[r2SCAN, of the electrons alone, at long wavelengths] LiPaP2 (lithium protactinium phosphide) (space group #14): birefringence = 0.376, index of refraction = 4.729
[r2SCAN, of the electrons alone, at long wavelengths] orthorhombic KBF4: birefringence = 0.002, index of refraction = 1.359 [lab value: size of the birefringence = 0.001, refractive index = 1.3 (avogadrite, at 589 nm)]
[r2SCAN, of the electrons alone, at long wavelengths] Mg3Sb2 (space group P-3m1): birefringence = 0.216, index of refraction = 3.355
[r2SCAN, of the electrons alone, at long wavelengths] CaBe2P2 (calcium beryllium phosphide) (space group #164): birefringence = 0.083, index of refraction = 2.940
[r2SCAN, of the electrons alone, at long wavelengths] BeBrCl (space group Cmmm): birefringence = 0.067, index of refraction = 1.703
[r2SCAN, of the electrons alone] KAgSe (potassium silver selenide) (space group #129): birefringence = 0.252, index of refraction = 2.349
[r2SCAN, of the electrons alone, at long wavelengths] K2TlCl3 (potassium thallium chloride) (space group #65): birefringence = 0.057, index of refraction = 1.825
[r2SCAN, of the electrons alone] TaNbO3Cl4 (space group P1): birefringence = 0.203, index of refraction = 1.976
[r2SCAN, of the electrons alone, at long wavelengths] CdThSe3 (cadmium thorium selenide) (space group #63): birefringence = 0.144, index of refraction = 2.988
[r2SCAN, of the electrons alone, at long wavelengths] Cd2GeSe4 (space group #82): birefringence = 0.027, index of refraction = 2.663
[r2SCAN, of the electrons alone] CaPb2Cl6 (calcium lead chloride) (space group #189): birefringence = 0.066, index of refraction = 2.154
[r2SCAN, of the electrons alone, at long wavelengths] Li3BO3 (space group P63/m): birefringence = 0.047, index of refraction = 1.486
[r2SCAN, of the electrons alone, at long wavelengths] PdSi5P4 (space group #82): birefringence = 0.016, index of refraction = 3.998
[HSE06, of the electrons alone, at long wavelengths] Ca3WO6 (space group P21/c): birefringence = 0.033, index of refraction = 1.948
[r2SCAN, of the electrons alone, at long wavelengths] KPt2S3 (potassium platinum sulfide) (space group #166): birefringence = 1.154
[r2SCAN, of the electrons alone, at long wavelengths] NaGaBr4 (sodium gallium bromide) (space group #88): birefringence = 0.029, index of refraction = 1.798